Simulation summary

SrGe2 (space group R-3m), (11-20) surface, 6.2 Å film by DFT (PBEsol) => work function 3.17 eV